Relaxed structures from a DFT study of Y on La's site next to a vacancy of O in La2O3 (P-3m1)

They can include metastable forms and reference structures, such as a clean host or a free molecule. Learned potentials proposed many of the starting structures, and made any amorphous part.

A periodic cell (La47O71Y, charge +2), relaxed in HSE06:
119
Lattice="0 13.5758 0 11.757 -6.7879 0 0 -6.7879 -12.2783" pbc="T T T"
O 0.238 -4.668 -11.596
O 3.679 -4.668 -11.595
O 1.958 5.925 -11.598
O 5.847 -7.908 -11.369
O 9.817 -7.939 -11.366
O 7.812 -4.527 -11.371
O 1.958 -1.168 -11.371
O 5.857 -1.151 -11.366
O 9.827 -1.12 -11.37
O 0.014 2.279 -11.373
O 3.902 2.279 -11.373
O 7.862 2.261 -11.371
La 5.79 -5.631 -10.777
La 0.016 -2.368 -10.776
La 3.901 -2.368 -10.776
La 9.884 1.157 -10.777
La 0.07 4.589 -10.778
La 3.847 4.588 -10.778
La 7.827 -9.043 -10.735
La 9.79 -5.655 -10.729
La 7.847 -2.255 -10.735
La 1.958 1.11 -10.74
La 5.883 1.132 -10.729
Y 1.958 -5.665 -10.517
O 9.958 -10.281 -9.313
O 3.719 -6.685 -9.273
O 1.958 -3.642 -9.264
O 5.716 -3.493 -9.312
O 1.958 3.58 -9.3
O 0.198 6.891 -9.274
O 7.838 -6.803 -9.196
O 9.763 -3.386 -9.184
O 0.012 0.01 -9.172
O 3.905 0.01 -9.172
O 7.836 -0.015 -9.197
O 5.911 3.401 -9.183
La 9.863 -7.899 -7.725
La 3.889 -4.562 -7.674
La 7.809 -4.556 -7.724
La 11.721 -4.493 -7.711
La 9.711 -1.167 -7.707
La 1.958 -1.06 -7.696
La 5.81 -1.111 -7.725
La 7.864 2.232 -7.724
La 3.953 2.295 -7.711
La 5.963 5.621 -7.707
La 1.958 5.655 -7.675
La 0.028 9.014 -7.674
O 7.746 -2.278 -7.068
O 1.958 1.196 -7.082
O 7.928 4.509 -7.068
O 5.863 -5.694 -7.04
O 9.782 -5.65 -7.049
O 0.037 -2.28 -7.046
O 3.879 -2.28 -7.046
O 11.718 -2.228 -7.044
O 5.892 1.138 -7.049
O 9.811 1.095 -7.04
O 3.956 4.56 -7.044
O 1.958 7.874 -6.921
O 7.828 -4.52 -5.269
O 9.727 -1.167 -5.266
O 1.958 -1.105 -5.251
O 7.845 2.268 -5.269
O 5.946 5.621 -5.267
O 9.864 -7.89 -5.239
O 3.91 -4.537 -5.204
O 11.727 -4.505 -5.249
O 5.81 -1.102 -5.239
O 3.947 2.283 -5.249
O 1.958 5.58 -5.163
O 0.007 9.04 -5.204
La 5.882 -5.68 -4.594
La 9.755 -5.632 -4.628
La 0.02 -2.301 -4.628
La 3.897 -2.301 -4.628
La 7.754 -2.258 -4.606
La 11.686 -2.236 -4.628
La 9.792 1.108 -4.594
La 1.958 1.166 -4.602
La 5.919 1.156 -4.628
La 7.92 4.53 -4.606
La 3.988 4.552 -4.628
La 1.958 7.863 -4.554
O 5.891 -3.38 -3.084
O 7.815 0.003 -3.092
O 11.705 -0.032 -3.094
O 9.783 3.408 -3.084
O 3.969 6.756 -3.094
O 7.858 6.791 -3.092
O 9.826 -3.427 -3.011
O 5.847 3.361 -3.01
O 1.958 10.253 -3.021
O 0.185 0.112 -2.898
O 3.732 0.111 -2.898
O 1.959 3.145 -2.875
La 11.658 -4.479 -1.672
La 1.958 -1.234 -1.674
La 4.016 2.309 -1.671
La 7.824 -4.515 -1.54
La 5.868 -1.126 -1.541
La 9.782 -1.12 -1.54
La 11.745 2.247 -1.541
La 7.85 2.273 -1.54
La 1.958 5.62 -1.54
La 5.892 5.667 -1.54
La 9.805 5.662 -1.541
La 3.929 9.035 -1.541
O 9.773 -5.652 -0.898
O 3.92 -2.289 -0.906
O 11.738 -2.254 -0.902
O 7.815 -2.247 -0.88
O 5.9 1.136 -0.898
O 9.794 1.133 -0.877
O 3.936 4.534 -0.902
O 7.859 4.541 -0.88
O 11.754 4.499 -0.906
O 1.958 7.881 -0.917
O 5.879 7.921 -0.877

A periodic cell (La47O71Y), relaxed in HSE06:
119
Lattice="0 13.5758 0 11.757 -6.7879 0 0 -6.7879 -12.2783" pbc="T T T"
O 5.866 -7.916 -11.376
O 9.785 -7.909 -11.394
O 0.099 -4.566 -11.386
O 3.822 -4.566 -11.386
O 7.825 -4.526 -11.378
O 1.96 -1.153 -11.399
O 5.893 -1.121 -11.394
O 9.811 -1.128 -11.376
O 0.003 2.267 -11.391
O 3.917 2.267 -11.39
O 7.852 2.262 -11.378
O 1.96 5.735 -11.387
Y 1.96 -5.687 -10.883
La 11.728 -9.065 -10.771
La 3.949 -2.277 -10.771
La 7.83 -9.046 -10.725
La 5.839 -5.65 -10.725
La 9.793 -5.649 -10.732
La 7.847 -2.258 -10.725
La 1.96 1.119 -10.735
La 5.885 1.139 -10.732
La 9.839 1.138 -10.725
La 0.023 4.544 -10.729
La 3.897 4.543 -10.729
O 9.815 -10.2 -9.239
O 3.894 -6.783 -9.208
O 7.843 -6.796 -9.204
O 5.862 -3.412 -9.239
O 9.797 -3.395 -9.201
O 0.004 0.023 -9.203
O 3.916 0.023 -9.203
O 7.835 -0.007 -9.205
O 1.96 3.429 -9.244
O 5.88 3.393 -9.2
O 0.026 6.791 -9.207
La 9.821 -7.925 -7.698
La 3.944 -4.571 -7.669
La 7.846 -4.541 -7.698
La 11.748 -4.503 -7.697
La 1.96 -1.066 -7.656
La 5.857 -1.137 -7.698
La 9.78 -1.147 -7.694
La 7.831 2.247 -7.698
La 11.734 2.217 -7.669
La 3.929 2.285 -7.697
La 5.897 5.641 -7.694
La 1.96 5.702 -7.72
O 5.902 -5.68 -7.027
O 9.806 -5.66 -7.036
O 0.029 -2.282 -7.041
O 3.892 -2.282 -7.041
O 7.819 -2.275 -7.044
O 5.872 1.127 -7.036
O 9.776 1.108 -7.027
O 1.96 1.182 -7.023
O 0 4.542 -7.038
O 3.92 4.542 -7.038
O 7.858 4.512 -7.044
O 1.96 7.937 -6.98
O 9.813 -7.923 -5.26
O 7.841 -4.532 -5.252
O 5.864 -1.135 -5.26
O 7.836 2.256 -5.252
O 3.941 -4.538 -5.22
O 11.749 -4.512 -5.244
O 1.96 -1.101 -5.229
O 9.783 -1.142 -5.246
O 11.736 2.25 -5.22
O 3.928 2.276 -5.244
O 5.895 5.645 -5.246
O 1.96 5.66 -5.237
La 5.894 -5.669 -4.58
La 9.801 -5.659 -4.592
La 0.006 -2.271 -4.595
La 3.915 -2.271 -4.595
La 7.822 -2.275 -4.593
La 11.754 -2.249 -4.598
La 5.877 1.129 -4.592
La 9.783 1.119 -4.579
La 1.96 1.163 -4.586
La 3.923 4.539 -4.598
La 7.856 4.513 -4.593
La 1.96 7.92 -4.573
O 11.749 -6.774 -3.059
O 5.886 -3.378 -3.067
O 9.77 -3.401 -3.062
O 3.929 0.014 -3.059
O 7.822 -0.003 -3.065
O 11.744 -0.016 -3.066
O 1.96 3.377 -3.061
O 5.907 3.386 -3.062
O 9.791 3.41 -3.067
O 3.933 6.772 -3.066
O 7.856 6.785 -3.064
O 1.96 10.19 -3.084
La 1.96 -1.128 -1.57
La 9.784 -1.129 -1.562
La 0.01 2.252 -1.562
La 3.91 2.252 -1.562
La 1.96 5.646 -1.555
La 5.893 5.659 -1.562
La 7.853 -4.518 -1.543
La 5.873 -1.128 -1.546
La 7.824 2.27 -1.542
La 11.752 2.263 -1.548
La 9.805 5.66 -1.546
La 3.925 9.051 -1.548
O 9.814 -5.648 -0.873
O 3.906 -2.261 -0.891
O 7.829 -2.259 -0.883
O 11.741 -2.271 -0.908
O 1.96 1.117 -0.895
O 5.863 1.139 -0.873
O 9.793 1.138 -0.899
O 3.936 4.517 -0.908
O 7.848 4.529 -0.883
O 1.96 7.911 -0.905
O 5.884 7.926 -0.899
O 0.014 11.315 -0.891

A periodic cell (La47O71Y, charge +2), relaxed in DD-r2SCAN (22.5% exact exchange):
119
Lattice="0 13.59 0 11.7693 -6.795 0 0 -6.795 -12.2225" pbc="T T T"
O 0.244 -4.674 -11.534
O 3.679 -4.674 -11.534
O 1.961 5.94 -11.536
O 5.852 -7.912 -11.316
O 9.826 -7.946 -11.309
O 7.821 -4.528 -11.311
O 1.961 -1.171 -11.321
O 5.866 -1.151 -11.309
O 9.84 -1.117 -11.316
O 0.016 2.284 -11.316
O 3.906 2.284 -11.316
O 7.871 2.267 -11.311
La 7.833 -9.048 -10.678
La 9.803 -5.66 -10.672
La 5.802 -5.637 -10.717
La 0.017 -2.36 -10.718
La 3.906 -2.36 -10.718
La 7.859 -2.253 -10.678
La 1.961 1.109 -10.684
La 5.889 1.135 -10.672
La 9.89 1.158 -10.717
La 0.065 4.592 -10.719
La 3.858 4.592 -10.719
Y 1.961 -5.668 -10.465
O 9.954 -10.279 -9.255
O 5.738 -3.484 -9.255
O 7.833 -6.801 -9.164
O 3.732 -6.693 -9.22
O 1.961 -3.63 -9.212
O 9.795 -3.379 -9.153
O 7.859 -0.006 -9.164
O 5.898 3.416 -9.153
O 1.961 3.568 -9.244
O 0.191 6.897 -9.22
O 0.015 -0.007 -9.148
O 3.908 -0.007 -9.148
La 9.869 -7.912 -7.696
La 7.817 -4.556 -7.696
La 11.739 -4.494 -7.686
La 9.736 -1.16 -7.677
La 1.961 -1.075 -7.669
La 5.824 -1.117 -7.696
La 7.875 2.239 -7.696
La 3.953 2.301 -7.686
La 5.956 5.635 -7.677
La 3.895 -4.562 -7.633
La 1.961 5.666 -7.633
La 0.028 9.028 -7.633
O 1.961 1.189 -7.061
O 5.87 -5.693 -7.007
O 9.795 -5.655 -7.032
O 0.034 -2.279 -7.012
O 3.889 -2.279 -7.012
O 7.768 -2.276 -7.043
O 11.736 -2.231 -7.009
O 5.897 1.14 -7.032
O 9.822 1.102 -7.007
O 7.924 4.519 -7.043
O 3.956 4.564 -7.01
O 1.961 7.889 -6.885
O 9.866 -7.899 -5.212
O 3.917 -4.536 -5.168
O 7.84 -4.523 -5.243
O 11.742 -4.51 -5.226
O 9.747 -1.162 -5.235
O 1.961 -1.109 -5.222
O 5.826 -1.104 -5.212
O 3.95 2.285 -5.226
O 7.852 2.272 -5.243
O 5.945 5.633 -5.235
O 0.006 9.054 -5.168
O 1.961 5.593 -5.127
La 5.891 -5.681 -4.564
La 9.769 -5.638 -4.604
La 0.017 -2.295 -4.593
La 3.906 -2.295 -4.593
La 7.775 -2.26 -4.58
La 11.704 -2.24 -4.593
La 9.801 1.114 -4.564
La 1.961 1.164 -4.589
La 5.923 1.157 -4.604
La 7.917 4.535 -4.58
La 3.988 4.555 -4.593
La 1.961 7.882 -4.516
O 5.899 -3.383 -3.065
O 7.828 0.007 -3.073
O 11.721 -0.027 -3.07
O 9.793 3.412 -3.065
O 3.971 6.768 -3.07
O 7.865 6.802 -3.073
O 9.831 -3.425 -3.004
O 5.861 3.37 -3.004
O 1.961 10.257 -3.005
O 0.172 0.105 -2.898
O 3.751 0.105 -2.898
O 1.961 3.162 -2.874
La 11.672 -4.483 -1.662
La 1.961 -1.233 -1.664
La 4.02 2.312 -1.662
La 7.832 -4.516 -1.537
La 5.875 -1.124 -1.542
La 9.791 -1.118 -1.537
La 11.759 2.249 -1.539
La 7.86 2.279 -1.537
La 1.961 5.628 -1.542
La 5.901 5.677 -1.537
La 9.817 5.671 -1.542
La 3.934 9.044 -1.539
O 9.787 -5.652 -0.896
O 3.922 -2.287 -0.905
O 11.749 -2.26 -0.903
O 7.822 -2.246 -0.878
O 5.905 1.143 -0.896
O 9.805 1.137 -0.873
O 3.943 4.535 -0.903
O 7.87 4.549 -0.878
O 1.961 7.89 -0.915
O 5.887 7.932 -0.873
O 0.001 11.303 -0.905

A periodic cell (La47O71Y), relaxed in DD-r2SCAN (22.5% exact exchange):
119
Lattice="0 13.59 0 11.7693 -6.795 0 0 -6.795 -12.2225" pbc="T T T"
O 5.871 -7.922 -11.315
O 9.795 -7.918 -11.335
O 0.101 -4.571 -11.328
O 3.822 -4.571 -11.328
O 7.831 -4.53 -11.318
O 1.962 -1.153 -11.345
O 5.898 -1.123 -11.336
O 9.822 -1.127 -11.315
O 0.002 2.268 -11.334
O 3.921 2.268 -11.334
O 7.862 2.265 -11.318
O 1.962 5.733 -11.337
Y 1.962 -5.704 -10.817
La 7.838 -9.055 -10.668
La 11.742 -9.074 -10.714
La 5.84 -5.654 -10.669
La 9.802 -5.655 -10.676
La 3.95 -2.279 -10.714
La 7.855 -2.26 -10.668
La 1.962 1.12 -10.681
La 5.891 1.14 -10.676
La 9.852 1.141 -10.669
La 0.024 4.547 -10.675
La 3.9 4.547 -10.675
O 9.826 -10.208 -9.192
O 3.87 -6.778 -9.178
O 7.849 -6.802 -9.161
O 5.867 -3.413 -9.192
O 9.808 -3.397 -9.159
O 0.006 0.019 -9.161
O 3.918 0.019 -9.161
O 7.844 -0.007 -9.161
O 1.962 3.427 -9.198
O 5.885 3.398 -9.159
O 0.054 6.812 -9.178
La 9.831 -7.934 -7.668
La 7.852 -4.547 -7.669
La 11.762 -4.506 -7.668
La 5.862 -1.139 -7.668
La 9.787 -1.149 -7.664
La 7.84 2.248 -7.669
La 3.931 2.289 -7.668
La 5.905 5.646 -7.664
La 1.962 5.712 -7.687
La 3.944 -4.573 -7.637
La 1.962 -1.067 -7.626
La 11.749 2.222 -7.636
O 5.904 -5.688 -7.002
O 9.816 -5.666 -7.01
O 0.028 -2.282 -7.008
O 3.896 -2.282 -7.008
O 7.828 -2.277 -7.016
O 11.768 -2.245 -7.012
O 5.877 1.129 -7.01
O 9.789 1.107 -7.002
O 1.962 1.184 -6.994
O 3.925 4.55 -7.012
O 7.865 4.518 -7.016
O 1.962 7.947 -6.94
O 9.822 -7.931 -5.231
O 3.946 -4.541 -5.187
O 7.848 -4.538 -5.226
O 11.762 -4.516 -5.217
O 1.962 -1.103 -5.197
O 5.871 -1.136 -5.231
O 9.791 -1.143 -5.218
O 3.931 2.279 -5.217
O 7.845 2.257 -5.226
O 11.747 2.254 -5.187
O 1.962 5.665 -5.204
O 5.901 5.652 -5.218
La 5.9 -5.675 -4.552
La 9.811 -5.664 -4.565
La 0.004 -2.271 -4.566
La 3.919 -2.272 -4.566
La 7.83 -2.278 -4.566
La 11.765 -2.252 -4.569
La 5.882 1.131 -4.565
La 9.793 1.12 -4.552
La 1.962 1.163 -4.558
La 3.928 4.543 -4.569
La 7.863 4.517 -4.566
La 1.962 7.929 -4.54
O 5.895 -3.384 -3.052
O 9.78 -3.403 -3.05
O 9.798 3.411 -3.052
O 3.94 6.78 -3.05
O 1.962 10.2 -3.066
O 11.759 -6.782 -3.046
O 3.933 0.013 -3.046
O 7.829 -0.002 -3.049
O 11.753 -0.015 -3.05
O 1.962 3.38 -3.044
O 5.912 3.391 -3.05
O 7.864 6.793 -3.049
La 1.962 -1.132 -1.568
La 9.794 -1.13 -1.557
La 0.013 2.253 -1.555
La 3.91 2.253 -1.555
La 1.962 5.652 -1.553
La 5.898 5.665 -1.557
La 7.861 -4.523 -1.539
La 5.879 -1.128 -1.542
La 7.832 2.272 -1.539
La 11.763 2.265 -1.547
La 9.814 5.667 -1.542
La 3.929 9.06 -1.547
O 9.825 -5.654 -0.871
O 3.913 -2.264 -0.891
O 7.836 -2.261 -0.88
O 11.753 -2.274 -0.908
O 1.962 1.114 -0.891
O 5.868 1.141 -0.871
O 9.802 1.139 -0.897
O 3.94 4.521 -0.908
O 7.856 4.534 -0.88
O 1.962 7.92 -0.907
O 5.891 7.934 -0.897
O 0.011 11.326 -0.891

A periodic cell (La47O71Y, charge +2), relaxed in r2SCAN:
119
Lattice="0 13.632 0 11.8057 -6.816 0 0 -6.816 -12.2535" pbc="T T T"
O 0.245 -4.688 -11.564
O 3.69 -4.688 -11.564
O 1.967 5.958 -11.566
O 9.857 -7.97 -11.337
O 5.87 -7.936 -11.344
O 7.845 -4.542 -11.34
O 1.967 -1.175 -11.349
O 5.884 -1.154 -11.337
O 9.871 -1.12 -11.344
O 0.017 2.291 -11.345
O 3.919 2.291 -11.345
O 7.895 2.274 -11.34
La 7.858 -9.076 -10.704
La 5.819 -5.654 -10.743
La 9.833 -5.677 -10.698
La 0.017 -2.369 -10.743
La 3.918 -2.369 -10.743
La 7.883 -2.26 -10.704
La 1.968 1.113 -10.71
La 5.908 1.139 -10.698
La 9.922 1.162 -10.743
La 0.067 4.606 -10.744
La 3.868 4.606 -10.744
Y 1.967 -5.686 -10.493
O 9.989 -10.313 -9.283
O 5.752 -3.497 -9.283
O 1.967 3.583 -9.272
O 7.86 -6.822 -9.185
O 3.741 -6.713 -9.242
O 1.967 -3.644 -9.234
O 9.823 -3.392 -9.174
O 0.014 -0.004 -9.168
O 3.921 -0.004 -9.168
O 7.881 -0.006 -9.185
O 5.918 3.424 -9.174
O 0.194 6.919 -9.242
La 9.9 -7.935 -7.717
La 3.906 -4.577 -7.654
La 7.842 -4.571 -7.717
La 11.774 -4.508 -7.708
La 9.765 -1.164 -7.699
La 1.968 -1.077 -7.692
La 5.841 -1.119 -7.717
La 7.899 2.245 -7.717
La 3.966 2.308 -7.708
La 1.968 5.684 -7.654
La 5.976 5.652 -7.699
La 0.029 9.056 -7.654
O 7.79 -2.284 -7.062
O 1.967 1.195 -7.08
O 7.951 4.532 -7.062
O 5.889 -5.711 -7.025
O 9.825 -5.673 -7.048
O 0.034 -2.286 -7.03
O 3.901 -2.286 -7.03
O 11.772 -2.238 -7.028
O 5.916 1.143 -7.048
O 9.852 1.105 -7.025
O 3.969 4.578 -7.028
O 1.968 7.913 -6.9
O 7.864 -4.537 -5.256
O 7.876 2.279 -5.256
O 9.898 -7.923 -5.226
O 3.929 -4.55 -5.18
O 11.778 -4.524 -5.24
O 9.775 -1.166 -5.25
O 1.968 -1.111 -5.237
O 5.843 -1.107 -5.226
O 3.963 2.292 -5.24
O 5.965 5.65 -5.25
O 0.006 9.082 -5.18
O 1.968 5.609 -5.139
La 5.909 -5.699 -4.574
La 9.8 -5.656 -4.613
La 0.017 -2.302 -4.604
La 3.918 -2.302 -4.604
La 7.798 -2.267 -4.59
La 11.74 -2.247 -4.604
La 9.831 1.117 -4.574
La 1.967 1.169 -4.6
La 5.941 1.16 -4.613
La 7.943 4.549 -4.59
La 4.001 4.569 -4.604
La 1.968 7.905 -4.525
O 5.918 -3.393 -3.072
O 7.851 0.006 -3.082
O 11.755 -0.028 -3.079
O 9.823 3.423 -3.072
O 3.985 6.788 -3.079
O 7.889 6.822 -3.082
O 9.86 -3.435 -3.01
O 5.88 3.381 -3.01
O 1.968 10.29 -3.012
O 0.171 0.105 -2.906
O 3.764 0.105 -2.906
O 1.967 3.173 -2.881
La 11.71 -4.498 -1.668
La 1.968 -1.233 -1.669
La 4.03 2.318 -1.668
La 7.857 -4.53 -1.543
La 5.893 -1.127 -1.548
La 9.821 -1.123 -1.543
La 7.884 2.286 -1.543
La 11.795 2.257 -1.545
La 1.968 5.644 -1.548
La 5.919 5.693 -1.543
La 9.848 5.689 -1.548
La 3.946 9.073 -1.545
O 9.818 -5.67 -0.898
O 3.934 -2.294 -0.906
O 7.846 -2.253 -0.879
O 11.786 -2.267 -0.905
O 5.923 1.146 -0.898
O 9.835 1.14 -0.876
O 3.955 4.549 -0.905
O 7.895 4.563 -0.879
O 1.968 7.914 -0.918
O 5.905 7.956 -0.876
O 0.001 11.338 -0.906

A periodic cell (La47O71Y), relaxed in r2SCAN:
119
Lattice="0 13.632 0 11.8057 -6.816 0 0 -6.816 -12.2535" pbc="T T T"
O 9.826 -7.942 -11.364
O 1.968 -1.158 -11.365
O 5.916 -1.126 -11.364
O 0.001 2.275 -11.365
O 3.934 2.275 -11.365
O 1.968 5.746 -11.368
O 5.888 -7.947 -11.342
O 0.104 -4.582 -11.347
O 3.831 -4.582 -11.347
O 7.855 -4.545 -11.348
O 9.854 -1.131 -11.342
O 7.886 2.271 -11.348
Y 1.968 -5.728 -10.839
La 7.862 -9.083 -10.694
La 11.776 -9.102 -10.735
La 5.859 -5.67 -10.694
La 9.832 -5.672 -10.702
La 3.965 -2.286 -10.735
La 7.879 -2.267 -10.694
La 1.968 1.125 -10.706
La 5.91 1.144 -10.702
La 9.882 1.146 -10.694
La 0.025 4.559 -10.701
La 3.911 4.559 -10.701
O 9.852 -10.24 -9.217
O 3.872 -6.798 -9.202
O 7.874 -6.823 -9.183
O 5.89 -3.424 -9.217
O 9.837 -3.409 -9.182
O 0.004 0.024 -9.183
O 3.932 0.024 -9.183
O 7.867 -0.007 -9.183
O 1.968 3.435 -9.225
O 5.905 3.407 -9.182
O 0.063 6.835 -9.202
La 9.861 -7.957 -7.69
La 3.958 -4.589 -7.661
La 7.877 -4.561 -7.69
La 11.797 -4.519 -7.689
La 9.817 -1.154 -7.685
La 1.968 -1.066 -7.652
La 5.88 -1.141 -7.69
La 11.784 2.227 -7.661
La 3.944 2.296 -7.689
La 7.864 2.255 -7.69
La 1.968 5.732 -7.709
La 5.924 5.662 -7.685
O 5.921 -5.707 -7.021
O 9.846 -5.683 -7.026
O 0.03 -2.291 -7.036
O 3.905 -2.291 -7.036
O 7.852 -2.284 -7.033
O 11.804 -2.251 -7.03
O 5.895 1.133 -7.026
O 9.82 1.109 -7.021
O 1.968 1.188 -7.011
O 7.889 4.531 -7.033
O 3.938 4.565 -7.03
O 1.968 7.974 -6.959
O 9.855 -7.956 -5.247
O 3.959 -4.556 -5.202
O 7.872 -4.552 -5.238
O 11.798 -4.529 -5.229
O 1.968 -1.105 -5.215
O 5.887 -1.14 -5.247
O 9.821 -1.148 -5.231
O 3.943 2.287 -5.229
O 7.869 2.264 -5.238
O 11.782 2.26 -5.202
O 1.968 5.683 -5.217
O 5.92 5.668 -5.231
La 5.918 -5.693 -4.562
La 9.842 -5.682 -4.575
La 0.006 -2.28 -4.58
La 3.93 -2.28 -4.58
La 7.852 -2.284 -4.575
La 11.801 -2.257 -4.579
La 5.9 1.134 -4.575
La 9.823 1.123 -4.562
La 1.968 1.167 -4.568
La 7.889 4.532 -4.576
La 3.94 4.559 -4.579
La 1.968 7.954 -4.552
O 11.797 -6.803 -3.053
O 5.913 -3.393 -3.06
O 9.811 -3.414 -3.056
O 3.944 0.013 -3.053
O 7.849 -0.003 -3.057
O 11.788 -0.016 -3.058
O 5.93 3.402 -3.056
O 9.828 3.423 -3.06
O 3.953 6.8 -3.058
O 7.892 6.813 -3.057
O 1.968 10.232 -3.078
O 1.968 3.391 -3.047
La 1.968 -1.136 -1.575
La 9.825 -1.134 -1.563
La 0.015 2.262 -1.558
La 3.921 2.262 -1.558
La 11.799 2.271 -1.554
La 1.968 5.668 -1.555
La 5.917 5.682 -1.563
La 3.943 9.087 -1.554
La 7.886 -4.537 -1.545
La 5.896 -1.131 -1.548
La 7.855 2.279 -1.545
La 9.845 5.685 -1.548
O 9.858 -5.67 -0.871
O 3.925 -2.272 -0.895
O 7.86 -2.268 -0.882
O 11.789 -2.28 -0.906
O 1.968 1.116 -0.889
O 5.884 1.146 -0.871
O 9.831 1.142 -0.901
O 3.952 4.536 -0.906
O 7.882 4.548 -0.882
O 1.968 7.944 -0.909
O 5.91 7.958 -0.901
O 0.01 11.36 -0.895
